At the r²SCAN level, the ZnMgS₂ (113) surface (space group P4̄m2, No. 115) shows a specific surface energy of 0.78 J/m².
According to r²SCAN, the Pt₈Zr (211) surface (space group I4/mmm, No. 139) has a specific surface energy of 2.07 J/m².
According to r²SCAN, the C49 TiSi₂ (111) surface has a specific surface energy of 1.68 J/m².
At the r²SCAN level, the Ca₅Si₂N₆ (111̄) surface (space group C2/m, No. 12) shows a specific surface energy of 1.23 J/m².
According to r²SCAN, the MnCa₂F₆ (011̄2) surface (space group P3̄m1, No. 164) has a specific surface energy of 0.55 J/m².
At the r²SCAN level, the (20-21) surface of Nb4GaC2 (space group P63/mmc) shows a specific surface energy of 2.32 J/m².
According to r²SCAN, the RuZnO₄ (110) surface (space group P2/c, No. 13) has a specific surface energy of 0.66 J/m².
According to r²SCAN, the (111) surface of Ni3Rh13 (space group Amm2) has a specific surface energy of 2.14 J/m².
At the r²SCAN level, the (01-12) surface of Co4AlGe3 (space group R3) shows a specific surface energy of 1.56 J/m².
At the r²SCAN level, the LuBiB₂O₆ (011̄2) surface (space group R3̄, No. 148) shows a specific surface energy of 0.83 J/m².
At the GGA-PBEsol level, the ZrHfC (311̄) surface (space group C2/m, No. 12) shows a specific surface energy of 1.99 J/m².
According to r²SCAN+D4, the CS₂O₃F₂ (112̄0) surface (space group P3₁21, No. 152) has a specific surface energy of 0.15 J/m².
According to r²SCAN, the NbHf₄ScSi₄ (121) surface (space group P4/m, No. 83) has a specific surface energy of 1.99 J/m².
According to r²SCAN, the Pt₃Fe₃Ti₂ (001) surface (space group Pmmm, No. 47) has a specific surface energy of 2.29 J/m².
At the r²SCAN level, the CoFe₂B₂ (211) surface (space group P4/mbm, No. 127) shows a specific surface energy of 2.67 J/m².
According to r²SCAN, the Cs₂O₂ (031) surface (space group Immm, No. 71) has a specific surface energy of 0.17 J/m².
According to r²SCAN, the tetragonal AlNaH₄ (112) surface has a specific surface energy of 0.24 J/m².
At the r²SCAN level, the Ni₂MgSi₂ (113) surface (space group Cmcm, No. 63) (no spin) shows a specific surface energy of 1.18 J/m².
According to r²SCAN+rVV10, the Rb₂Te₂ (112̄0) surface (space group P6̄2m, No. 189) has a specific surface energy of 0.24 J/m².
According to r²SCAN, the AlW₂ (310) surface (space group P4₂/mnm, No. 136) has a specific surface energy of 2.83 J/m².
According to r²SCAN, the SnTi₅ (131) surface (space group Cmmm, No. 65) has a specific surface energy of 1.70 J/m².
At the r²SCAN+rVV10 level, the ZnNdAsO (103) surface (space group P4/nmm, No. 129) (remark: may be polar) shows a specific surface energy of 1.12 J/m².
At the r²SCAN+rVV10 level, the HfSr₂S₄ (001) surface (space group Pbca, No. 61) shows a specific surface energy of 0.55 J/m².
According to r²SCAN, the V₃O₅ (100) surface (space group P2/c, No. 13) has a specific surface energy of 1.22 J/m².